Simulation summary

the product complex of the gas-phase protolysis TiH2Br2 + H2 → TiH3Br + HBr, singlet | PW6B95-D3(BJ)//ωB97X-D3(BJ) (remark: not checked against measurements) | enthalpy relative to the separated reactants at 298 K 170.0 kJ mol⁻¹
α-Al2O3 (0001) (hydroxylated, bridging OH: 15.3 nm⁻²), Al atom (bonded to 3 H and N, and to O of the surface) of intact adsorbed AlH3(NEtMe2), 0.73 nm⁻² coverage | r²SCAN ΔSCF on r²SCAN+rVV10 geometries (remark: its lab check passed, but had no case like this; its calibration, in a metal, may not carry over) | Al 2p3/2 binding energy (referenced to the vacuum level of the adsorbate-free surface, calibrated to one measured line) 77.36 eV
bare 4H-SiC(11-20), etch step CCl4(g) → CCl3 (on 1 Si) + Cl (on 1 Si), where the CCl3 is held only through its Cl, with no bond from its C to the surface (CCl4 breaking its C-Cl bond), 1.07 nm² surface cell | r²SCAN+rVV10 (remark: a far lower form of the product probably exists) | zero-point energy correction to the reaction energy, from separated reactants to product 0.00 eV
gas-phase ligand exchange NiCl2 + (CH3)2NNH2 → Ni(CH3N(CH3)NH)Cl + HCl | collision-limit rate theory on PW6B95-D3(BJ)//ωB97X-D3(BJ) (remark: the same calculation in ωB97M-V missed its lab check on rates; no saddle was found, and the real rate may be far lower; a ground state's spin is unsure; the pair may be trapped as a complex) | decadic logarithm of an upper limit on the reaction rate constant in cm³ per molecule per second at 100 °C in the high-pressure limit -15.0 | decadic logarithm of an upper limit on the reaction rate constant in cm³ per molecule per second at 200 °C in the high-pressure limit -13.8 | decadic logarithm of an upper limit on the reaction rate constant in cm³ per molecule per second at 300 °C in the high-pressure limit -13.0 | decadic logarithm of an upper limit on the reaction rate constant in cm³ per molecule per second at 400 °C in the high-pressure limit -12.4
monoclinic ZrO2 (space group P21/c, No. 14), C_O-Mg_Zr associate, charge +1, spin 1/2, on the O site with 3 Zr at a mean 2.09 Å, about C1 symmetry, nucleus: O with 1 C at 1.36 Å and 2 Zr at 2.11 to 2.43 Å, 1.36 Å from the atom with the most spin | HSE06 (remark: this charge is never the stable one) | ¹⁷O principal hyperfine coupling constant (smallest in magnitude) -4.32 MHz | ¹⁷O A-tensor eigenvalue of intermediate magnitude -5.55 MHz | largest-magnitude principal value of the ¹⁷O hyperfine tensor -59.5 MHz | core spin-polarisation contribution to A_iso(¹⁷O) 13.4 MHz
HfO2/SiO2 (La-doped) on Si(001), O atom (bonded to 1 B at 1.35 Å and 1 Si at 1.67 Å with an angle of 136°; bonded to the added B; 0.3 Å into the Si from the Si/SiO2 interface at the channel's lower face) at a Si dangling bond (backed by two Si and one O) with B in place of the Si (charge 0; 1.0 Å into the Si from the Si/SiO2 interface at the channel's lower face) in a stack | HSE06 ΔSCF (remark: atoms' shifts narrowly missed their lab check; one small model of the interface) | O 1s core-level shift relative to the same atom in the defect-free structure 0.45 eV
wurtzite GaN (space group P63mc), Cd on Ga's site next to O on N's site, in its lowest form at each charge | HSE06 (remark: not checked against measurements) | Ω_rel at q = 0 8.0 Å³ | formation energy sensitivity to equibiaxial tensile strain in the (001) plane for the defect with charge 0, ∂E_form/∂ε -157 meV/% | rate of change of the formation energy with uniaxial-stress tensile strain along [100], q = 0, lowest value over orientations -54 meV/% | rate of change of the formation energy with uniaxial-stress tensile strain along [100], q = 0, highest value over orientations -52 meV/%
amorphous oxide of In and Ga in the atomic ratio 3:1, In atom (with a share of the trapped electrons; neighbours O at 2.07, 2.13, 2.15 and 2.45 Å; nearest metal In at 2.91 Å; 2.76 Å from the defect) at interstitial H (charge -1; as a hydroxyl; nearest metals Ga at 2.7 Å, Ga at 2.7 Å, In at 2.8 Å, In at 2.8 Å and Ga at 3.2 Å) | r2SCAN (remark: such values missed their lab check, which had only other elements; a learned potential made the glass; metals trap two of the electrons, and in HSE06 such forms are almost never as stable as charge +1; includes a lasting rearrangement of the glass) | ¹¹⁵In nuclear quadrupole coupling constant (C_Q) 225 MHz | EFG tensor asymmetry 0.77
reaction Ir(EtCp)(cod)* + O* → Ir(cyclo[CCH2CH2CHCHCH2CH2CH])(EtCp)* + OH* on Ir(100), cod: 1,5-cyclooctadiene | RPBE//rev-vdW-DF2 (remark: this method puts whole depositions too far uphill; an adsorbate's ring lies on the surface, and has nearly left its metal) | ΔE_rxn (species adsorbed separately) -1.82 eV
(110) surface of silicon with every outermost atom terminated by a single hydrogen atom, etch step (*Si)Si(OH)3 + H2O(g) → *SiH + Si(OH)4(g) (H2O breaking the last Si-Si back bond; once the site has reacted with 2 H2O), 1.25 nm² surface cell | transition-state theory on HSE06-D3(BJ)//r²SCAN+rVV10 with a CCSD(T) cluster correction (remark: r2SCAN+rVV10 missed its lab check on barriers) | log₁₀ of the barrier-crossing rate (s⁻¹ per free site) from the gas phase at 25 °C and 1 Torr -13.1 | log₁₀ of the barrier-crossing rate (s⁻¹ per free site) from the gas phase at 250 °C and 1 Torr -6.8 | log₁₀ of the barrier-crossing rate (s⁻¹ per free site) from the gas phase at 600 °C and 1 Torr -3.4 | log10 of the elementary-step rate constant in s⁻¹ from the adsorbed state at T = 25 °C -9.0 | log10 of the elementary-step rate constant in s⁻¹ from the adsorbed state at T = 250 °C -0.2 | log10 of the elementary-step rate constant in s⁻¹ from the adsorbed state at T = 600 °C 4.5
ferroelectric orthorhombic HfO2, Sc_Hf-H_i associate, charge -1, spin 1/2, about C1 symmetry, nucleus: O with 1 H at 1.03 Å, 1 Sc at 2.14 Å and 2 Hf at 2.18 to 2.30 Å, 1.03 Å from the atom with the most spin | HSE06 (remark: this charge is never the stable one; the electron may be partly the host's own) | ¹⁷O isotropic hyperfine coupling constant -95.6 MHz | ¹⁷O anisotropic hfi parameter (A∥ − a)/2 -15.6 MHz | oxygen-17 quadrupole coupling constant (QCC) -5.70 MHz | asymmetry parameter of the electric-field-gradient (EFG) tensor 0.12 | Voronoi spin population of the atom 0.094 electrons | integrated s spin density inside the atomic PAW sphere 0.010 electrons
amorphous oxide of In and Zn in the atomic ratio 1:2, In atom (bonded to 5 O; 2.54 Å from the defect) at an O vacancy holding two H (charge +2; as one H on metal and a hydroxyl; the missing O was bonded to 1 In and 3 Zn; nearest metals Zn at 1.9 Å, Zn at 2.0 Å, In at 2.2 Å, Zn at 2.2 Å and Zn at 2.8 Å) | r2SCAN (remark: such values missed their lab check, which had only other elements; a learned potential made the glass) | ¹¹⁵In nuclear quadrupole coupling constant (C_Q) 207 MHz | EFG tensor asymmetry 0.57